GGA-PBEsol predicts that trigonal SnCd₂Se₂Te (11-20) (space group P-3m1) (4.2 Å thick layer) has an ionisation energy of 5.3 eV.
LDA gives a sheet of BiSbTe3 (space group R3m) (3 layers) (remark: doubtful) an ionisation energy of 5.1 eV.
r²SCAN gives the (110) surface of chalcopyrite AgGaS2 (space group I-42d) (10.0 Å film) an ionisation energy of 6.2 eV.
GGA-PBEsol predicts that the (100) surface of Li2VAlO4 (space group Pmmn) (10.1 Å film) has an ionisation energy of 2.5 eV.